First-principles data

Butylphosphonic acid adsorbed on wurtzite CoO(0001) with 5.7 bridging OH per nm² (a model of native cobalt oxide) (simulation cell cross-section 1.40 nm²) was studied in r2SCAN+rVV10, where its adsorption-induced change in cell dipole moment, positive with the positive end outward equals 0.09 e Å, its zero-point energy (ZPE) contribution to the adsorption energy equals 0.01 eV and its entropy change upon adsorption within the harmonic approximation, T = 250 °C, p = 1 bar equals -246 J/(mol K). Within ωB97M-V//r2SCAN+rVV10, the ligand transfer F* + Ga(NMe2)3 → NMe2* + GaF(NMe2)2, which hands NMe2 to a top Hf atom (originally bonded to 5 F and 1 O) on a-HfO$_{2}$ with an areal fluorine density of 6.7×10¹⁴ cm⁻² (1.19 nm^2 surface supercell) (remark: not checked against measurements; one patch of a glass that a learned potential made; the surface is metastable, as it has a lower form) is found to have an adsorption energy before reaction (negative if bound) of -2.56 eV, an energy of reaction from the isolated reactants to the adsorbed products, without desorption of -1.09 eV and an energy change of reaction at infinite separation of reactants and products, using the lowest-energy form of the surface found of 0.02 eV. gaseous [GaH]2 was studied in PBE0-D3(BJ), where its permanent dipole moment equals 0.00 D, its HOMO energy level equals -5.62 eV, its calculated E$_{gap}$ (HOMO-LUMO) equals 3.20 eV, its vibrational zero-point energy equals 26.8 kJ mol⁻¹, its standard entropy S° at 298 K equals 278 J/(mol K) and its ω of the strongest IR band (harmonic) equals 985 cm⁻¹. the gas-phase dissociative ionization e⁻ + AsH2(OiPr) → AsH2⁺ + OiPr + 2 e⁻ was studied in CCSD(T)//ωB97X-D3(BJ) (remark: not checked against measurements), where its 0 K thermochemical threshold energy equals 12.27 eV.